Ba7SrPb2Te10 (Amm2)
functional: r2SCAN
remark: doubtful: the cell and its end members may not have kept one structure
formation energy referenced to the I4/mmm phases of Sr4PbTe5 and Ba4PbTe5: 6.390 meV per atom

Ba2Sr2PbTe5 (Amm2)
functional: HSE12s
remark: doubtful: it includes the strain energy of another functional's geometry
formation energy referenced to the I4/mmm phases of Sr4PbTe5 and Ba4PbTe5: 14.68 meV per atom